Simulation summary

Compound  Space group  Case  Method  Remark  Surface energy [J/m2]
WBSe₃  No. 164  (0001) face  r2SCAN+rVV10  -  0.1
ZnBeP₄  No. 78  (112) face  DFT-r2SCAN  may be polar  1.0